[BEEF-vdW on rev-vdW-DF2 geometries] clean alpha-Al₂O₃ (0001), ordered monolayer of the carboxylic acid C5H10O2 (R-COOH → RCOO* + H*, R = butyl, H* on a surface anion) (remark: not checked against measurements; a small difference, which magnifies errors; at one density or more, a surface atom has sunk, which raises the work function, and another form may be as low): grafting energy per additional molecule between grafting densities of 2.56 and 3.41 nm⁻² (negative = favourable) = -2.0 eV, grafting energy per additional molecule between grafting densities of 3.41 and 5.11 nm⁻² (negative = favourable) = -2.2 eV